Calculated properties

| Formula | Symmetry | Theory | Remark | Result |
|---|---|---|---|---|
| La2CuS4 | P21/m, no. 11 | r2SCAN | - | calculated band gap 0.0 eV |
| Cd2OS | P3m1, no. 156 | r2SCAN | - | absorption of a small sphere in water (400 to 700 nm) 5.5 μm²/μm³; absorption of a small sphere in water (700 to 1350 nm) 2.5 μm²/μm³ |
| GdYO2Se | P3m1, no. 156 | HSE06 | - | calculated band gap 3.2 eV |
| Mn2CrF6 | P42/mnm, no. 136 | HSE06 | - | sizes of the largest moments within atomic spheres (Mn) 4.23 μB; sizes of the largest moments within atomic spheres (Cr) 3.17 μB |
| Ca2Mg12Au7 | P-6, no. 174 | r2SCAN | - | shear modulus 18.9 GPa; Young's modulus 51.4 GPa; Poisson ratio 0.36; density 6.61 g/cm³; hydrostatic bulk modulus 61.8 GPa; universal anisotropy index 1.1 |
| TaWSe4 | P-6m2, no. 187 | r²SCAN+rVV10 | metallic, and in good metals electrons carry most of the heat | bulk over shear modulus 1.71; longitudinal sound speed 3.15 km/s; transverse sound speed 1.81 km/s; mean sound speed 2.01 km/s; Debye temperature 215 K; minimum lattice thermal conductivity 0.49 W/(m K) |
| Ca2ZrVO6 | P21/c, no. 14 | HSE06 | - | sizes of the largest moments within atomic spheres (V) 0.79 μB |
| Ti4Al3 | P6/mmm, no. 191 | r2SCAN | - | energy of formation -0.4 eV/atom |